clean TiN(100) surface, reaction [C2H6N]* + RuCpEt(CO)2 → [C2H6N]Ru(C5H5)Et(CO)* + CO (RuCpEt(CO)2 = dicarbonyl(cyclopentadienyl)(ethyl)ruthenium) at a full inhibitor layer of bis(dimethylamino)dimethylsilane (bound by SiMe2(NMe2)2 → SiC4H12N* + C2H6N*; 1.1 per nm²), less one molecule per cell,, in-plane cell area 1.78 nm²
functional: r2SCAN+rVV10
remark: not checked against measurements
ΔE_rxn (separated reactants → adsorbed products): 1.07 eV
ΔE_rxn (separated reactants → separated products): 0.98 eV

amorphous HfO₂ surface with an OH density of 6.7 nm⁻², reaction O-H* + Y(MeCp)3 → O-Y(MeCp)2* + MeCpH (Y(MeCp)3 = tris(methylcyclopentadienyl)yttrium) at a full inhibitor layer of aniline (bound by aniline + OH* → C6H6N* + H2O; 4.2 per nm²), less one molecule per cell,, in-plane cell area 1.19 nm²
functional: rev-vdW-DF2//r2SCAN+rVV10
remark: not checked against measurements; a surface atom is drawn up, over an unknown barrier; one patch of a glass that a learned potential made
ΔE_rxn (separated reactants → adsorbed products): 1.20 eV

amorphous SiO2 with 4.1 OH per nm², reaction O-H* + Ta(NtBu)(NMe2)3 → O-Ta(NHtBu)(NMe2)3* (Ta(NtBu)(NMe2)3 = (tert-butylimido)tris(dimethylamido)tantalum) at a full inhibitor layer of (dimethylamino)trimethylsilane (bound by SiMe3(NMe2) + H* → SiC3H9* + C2H7N; 2.8 per nm²), less one molecule per cell,, 1.45 nm² cell
functional: rev-vdW-DF2//r2SCAN+rVV10
remark: not checked against measurements; one patch of a glass that a learned potential made; the slab has a lower form
ΔE_rxn (separated reactants → adsorbed products): -0.97 eV

bare ruthenium(0001), reaction C5H7N2* + H2 → IMe + H* at a full inhibitor layer of 1,3-dimethylimidazol-2-ylidene (bound by IMe → C5H7N2* + ½ H2; 3.8 per nm²), in-plane cell area 1.57 nm²
functional: r2SCAN+rVV10
remark: this method missed its lab check on layers' densities and losses
ΔE_rxn (separated reactants → adsorbed products): -0.37 eV
ΔE_rxn (separated reactants → separated products): 1.47 eV
E(separated products) − E(separated reactants), with the surface annealed: 1.34 eV
byproduct desorption energy, E_des: 1.84 eV

bare copper(111), reaction TiBr4 → TiBr3* + Br* at a full inhibitor layer of aniline (bound by aniline → C6H6N* + ½ H2; 5.4 per nm²), less one molecule per cell,, in-plane cell area 1.48 nm²
functional: rev-vdW-DF2//r2SCAN+rVV10
remark: not checked against measurements; includes a rearrangement of the surface; the inhibitors move aside, over an unknown barrier
ΔE_rxn (separated reactants → adsorbed products): -0.06 eV

bare W(110), reaction MoF6 → MoF5* + F* at a full inhibitor layer of butanethiol (bound by BuSH → C4H9S* + ½ H2; 6.1 per nm²), less one molecule per cell,, 1.48 nm² cell
functional: optB88-vdW//r2SCAN+rVV10
remark: not checked against measurements; the inhibitors move aside, over an unknown barrier; the reference layer relaxed to a lower form
ΔE_rxn (separated reactants → adsorbed products): -3.45 eV

monoclinic ZrO₂(1̄11), hydroxylated (4.5 bridging OH per nm²), reaction O-H* + Ru(EtCp)(dmpd) → O-Ru(dmpd)* + EtCpH (Ru(EtCp)(dmpd) = (2,4-dimethylpentadienyl)(ethylcyclopentadienyl)ruthenium), in-plane cell area 1.33 nm²
functional: HSE06-D3(BJ)//r2SCAN+rVV10
remark: not checked against measurements
ΔE_rxn (separated reactants → adsorbed products): 0.07 eV
ΔE_rxn (separated reactants → separated products): 1.61 eV
byproduct desorption energy, E_des: 1.54 eV

amorphous Al2O3 with 7.2 OH per nm², reaction O-H* + SiHCl3 → O-SiHCl2* + HCl, 1.11 nm² cell
functional: HSE06-D3(BJ)//r2SCAN+rVV10
remark: not checked against measurements; one patch of a glass that a learned potential made; other bonds change too; the slab has a lower form
ΔE_rxn (separated reactants → adsorbed products): -1.54 eV